Calculated properties

Ni(CH3CH(CH3)NCHCHNC(CH3)CH3)(iPr-dad) adsorbed on Ni/Si-terminated NiSi(010) (axes b < a < c), iPr-dad: 1,4-diisopropyl-1,4-diazabutadiene; rev-vdW-DF2 (remark: some starts fell apart, so it may be short-lived); longest C-C bond length in the adsorbate: 1.54 Å; maximum Ni–N bond distance in the adsorbate: 2.11 Å; maximum C–N bond distance in the adsorbate: 1.50 Å; maximum Ni–C bond distance in the adsorbate: 2.14 Å